First-principles data

compound & system & method & remark & segregation energy at the most stable site, relative to a substitutional site in bulk Si (negative = favorable segregation) [eV] \\
\hline
Cu substituting for Si at the Σ5 (001) twist grain boundary in diamond-cubic Si & charge 0, one solute atom per 1.48 nm² & DFT (r2SCAN) & not checked against measurements & -1.10 \\